Simulation summary

Al2PBi (I-42d) | r2SCAN | formation energy: -0.3 eV per atom
Ca2Pd3Sb (P63/mmc), (10-10) surface, 4.8 Å film | LDA | work function: 2.7 eV
InGaNAs(11-20) surface (R3m), film 7.4 angstroms in thickness | r2SCAN | theoretical smallest direct gap: 0.556 eV
Co3AlSi5(100) surface (C2/c), film 11.4 angstroms in thickness | HSE06 | density of states within about 0.2 eV of the Fermi level: 0.288 states/eV per atom
Ga3AlP3Sb (Amm2), neutral Al-on-P antisite (next to 4 Ga), 32-atom cell | r2SCAN | mean outward shift of the defect site's first shell of neighbours: 0.063 Å | largest shift of a host atom: 0.135 Å
Pd2NiAg3Sn2 (Pm), Li replacing Pd (LiPd) (site 2 of 2), on 1 of 8 sublattice sites | HSE03 | density of states within about 0.4 eV of the Fermi level: 0.341 states/eV per atom
ZrFeNiSi2(100) surface (I-4m2), film 7.4 angstroms in thickness | PBEsol | mean distance to the nearest neighbour: 2.323 Å | distance between the film's outermost nuclei: 5.849 Å | shortest distance between two atoms: 2.189 Å
Sc2HfGe2(100) surface (P4/mbm), film 10.7 angstroms in thickness | r2SCAN+SOC | work function: 3.6 eV